nickel monosilicide (space group Pnma, orthorhombic) / r²SCAN + defect scattering theory (remark: not checked against measurements; this defect holds the excess only below a site fraction of about 2e-08 at 400 °C) / vacancy resistivity per at.% of Ni in excess of stoichiometry, dilute limit, for vacant Si sites: 26.2 micro-ohm cm
nickel monoaluminide (space group Pm-3m, cubic) / PBEsol + defect scattering theory (remark: not checked against measurements) / Δρ0 per at.% excess Ni, Ni_Al antisite-compensated, dilute limit: 3.58 micro-ohm cm / vacancy resistivity per at.% of Al in excess of stoichiometry, dilute limit, for vacant Ni sites: 7.84 micro-ohm cm